{"compound": "yttrium aluminum silicide Y2AlSi2", "space_group": "No. 71", "system": "(100) surface, 8.1 Å thin film", "method": "DFT-PBE", "work function φ [eV]": 3.62}
{"compound": "Fe-Co-Pd compound Fe2CoPd", "space_group": "No. 123", "system": "(110) surface, 3.8 Å thin film", "method": "PET-OMat-S (machine-learned potential)", "specific surface energy [J/m2]": 1.97}